First-principles data

Within DFT (PBEsol), a (110)-oriented Sc5Co surface [No. 12] (12.4 Å thin film) is found to have a density of states within about 0.2 eV of the Fermi level of 1.435 states/eV per atom.
Within BLYP, Sc substituting for Hf in vacancy-ordered double perovskite Rb2HfCl6 [Fm-3m] (1 in 4) (remark: doubtful) is found to have a net spin moment of the cell of 0.403 μB and a largest spin moment on one atom of 0.048 μB.
A neutral Te interstitial in Hg2Zn5Te7 [No. 160] (relative to the pure elements, supercell of 42 atoms) was studied in DFT (PBEsol), where its defect formation energy equals 1.9 eV.
Within SG4, a neutral vacant N site (site 4 of 5) in Ga4Al2N5P [No. 8] (relative to the pure elements, supercell of 36 atoms) is found to have a defect formation energy of 3.7 eV.
Cd5ZnSe4Te2 [Cm] was studied in hybrid DFT (HSE06), where its lattice constant a equals 16.23 Å, its lattice constant b equals 4.393 Å and its lattice constant c equals 10.47 Å.
Hf2Ta5C7 [No. 166] was studied in MACE-MPA-0 (machine-learned potential), where its energy of formation equals -0.8 eV per atom.
Within HSEsol, Cu2CoSiO5 [No. 12] (remark: doubtful) is found to have a calculated widest gap near the Fermi level of 3.082 eV, a calculated gap between filled and empty levels of 3.082 eV and a largest spin moment on one atom of 2.723 μB.
Within DFT (r2SCAN), a Zn-for-Al substitution (12-fold site) in Pd5Al6 [No. 12] (1 out of 30) is found to have a lattice constant a of 7.440 Å, a lattice constant b of 12.63 Å, a lattice constant c of 4.253 Å, a mean distance from the doped site to its 12 nearest neighbours of 2.817 Å and a change in volume per atom of -0.118 %.
A neutral Zr-on-Hf antisite in Hf3Zr3NiSb2 [No. 157] (27-atom supercell) was studied in DFT (r2SCAN), where its mean outward shift of the defect site's first shell of neighbours equals 0.007 Å and its largest shift of a host atom equals 0.018 Å.
B2 CoAl [Pm-3m] was studied in DFT (r2SCAN), where its density of states within about 0.4 eV of the Fermi level equals 0.455 states/eV per atom.
Within MACE-MPA-0 (machine-learned potential), an Al-for-Fe substitution in Ta4FeCu [No. 124] (1 out of 4) is found to have a substitution energy of 0.0 eV.
a (110)-oriented Na5Cl4Br surface [No. 12] (11.4 Å thin film) was studied in hybrid DFT (HSE06), where its calculated smallest direct gap equals 5.536 eV.
Within DFT (PBEsol), the (101) surface of Hf5Fe4Cu [P4/mmm] (9.1 Å film) is found to have a work function of 4.0 eV.
Within DFT (r2SCAN), the (110) surface of TiNi2Cu [P4/mmm] (10.7 Å film) is found to have a calculated band gap of 0.0 eV.
Within DFT (r2SCAN), a (001) slab of Ba2CuP2O8 (around 13 Å in thickness) (remark: not the ground state) is found to have an electron affinity of 4.2 eV.
Within DFT (LDA), a neutral Ti-on-Zr antisite (site 1 of 3) in Zr5TiN6 [No. 164] (relative to the pure elements, supercell of 36 atoms) (remark: doubtful: it includes the strain energy of another functional's geometry) is found to have a defect formation energy of 0.7 eV.
The (110) surface of ScTi4In5 [P4/mmm] (8.5 Å film) was studied in DFT (r2SCAN) (remark: doubtful), where its spin polarisation near the Fermi level equals 10.80 % and its largest spin moment on one atom equals 1.097 μB.
Pd substituting for In in YInO3 [P63cm] (1 in 6) was studied in r²SCAN+D3(BJ)-ATM, where its net spin moment of the cell equals 1 μB and its largest spin moment on one atom equals 0.574 μB.
Within r²SCAN+D3(BJ), Zn2TiO4 [Fd-3m] is found to have a calculated widest gap near the Fermi level of 3.821 eV and a calculated gap between filled and empty levels of 3.821 eV. Experimentally, it has an optical gap of 3.44 eV (cubic inverse spinel, direct Tauc plot, phase assigned within multiphase powder, diffuse reflectance Tauc plot).
Cd3ZnS2Te2 [No. 156] was studied in DFT (PBEsol), where its bulk modulus equals 51 GPa.
Within DFT (PBEsol), EuOBr (europium oxybromide) [No. 129] is found to have a lattice constant a of 3.878 Å, a lattice constant c of 8.113 Å, a density of 6.745 g/cm³, a mean distance to the nearest neighbour of 2.570 Å and a shortest distance between two atoms of 2.273 Å. Measurements on it find a = 3.908, c = 7.973 Å and a density of 6.67 g/cm³.
Within DFT (r2SCAN), HfZrSe2Te2 [No. 6] is found to have a density of states within about 0.4 eV of the Fermi level of 0.157 states/eV per atom.
A La-for-Sr substitution in Ba5Sr2Ca5 [No. 12] (1 out of 6) was studied in AM05 (remark: doubtful: it includes the strain energy of another functional's geometry), where its substitution energy equals 0.4 eV.
A Pb-for-Mg substitution in MgSc2Ni [No. 123] (1 out of 8) was studied in hybrid DFT (HSE06), where its density of states within about 0.4 eV of the Fermi level equals 0.516 states/eV per atom.